Simulation summary

isolated slab with 8 metal-atom layers built from bulk ferroelectric Pca21 ZrO2 in the (101) orientation, polar c axis, +3% in-plane biaxial strain, unpassivated by r2SCAN on r2SCAN+rVV10 geometries (remark: not checked against measurements) => energy of the corresponding bulk at the same strain with respect to unstrained monoclinic (P21/c) bulk 101.1 meV per cation
a free-standing (112) film of 8 cation layers cut from tetragonal (P42/nmc) HfO2, indexed on a 3.6 × 3.6 × 5.2 Å cell, at -3% biaxial strain, bare by one-shot HSE06 on r2SCAN+rVV10 orbitals and geometries (remark: not checked against measurements) => energy of the corresponding bulk at the same strain with respect to unstrained monoclinic (P21/c) bulk 218.9 meV per cation
isolated slab with 8 metal-atom layers built from bulk ferroelectric Pca21 Hf0.5Zr0.5O2 in the (101) orientation, polarization along c, alternating Hf/Zr cation planes, biaxially strained by +3%, bare surfaces by HSE06 on r2SCAN+rVV10 geometries (remark: not checked against measurements) => energy of the corresponding bulk at the same strain with respect to unstrained monoclinic (P21/c) bulk 127.5 meV per cation